DFT results

formula	symmetry	system	functional	remark	result
2H-aluminium nitride	-	Fe in an interstitial position, q = +3, spin 1/2, defects at 1×10²⁶ m⁻³, phonon-electron scattering omitted, mean over crystal directions	PBEsol (partly with r²SCAN force constants) + T-matrix and Boltzmann transport	the same calculation in r2SCAN missed its lab check on dopants that give free carriers; the defect's scattering is probably a little low; leaves out scattering by the defect's spin or reorientation	κ_lat at 300 K with boundary scattering (L = 20 nm) 24.6 W/(m K); κ_lat at 300 K with boundary scattering (L = 100 nm) 48.0 W/(m K); κ_lat at 300 K with boundary scattering (L = 1000 nm) 83.6 W/(m K)
self-trapped holes (a peroxide at charge +2) in amorphous InGaZnO4 (cooled at 270 K/ps)	-	averaged over sites at the valence band maximum	HISS	a learned potential made the glass; not checked against measurements, and a related check on crystals missed	trap level Et − Ev (2+/0) 1.28 eV
orthorhombic dinickel silicide (Ni₂Si)	Pnma	Co in an interstitial position	RPBE on r²SCAN geometries	not checked against measurements; it pushes an atom of Ni off its site	solution energy of Co relative to bulk Co 2.99 eV
amorphous HfO2 on monolayer WSe2	-	added F atom (bonded to 2 W at 2.10 to 2.11 Å with an angle of 100°; 2.1 Å into the monolayer WSe2 from the interface) at a Se vacancy with added 2 F (charge -1; spin moment 1 μB; 1.3 Å into the monolayer WSe2 from the interface) in a stack	PBEsol ΔSCF on HSE06+D3(BJ) geometries	atoms' shifts narrowly missed their lab check; one small model of the interface; the mean of any spin-split line	F 1s binding energy referenced to the valence band maximum of monolayer WSe₂, single-line calibrated 684.48 eV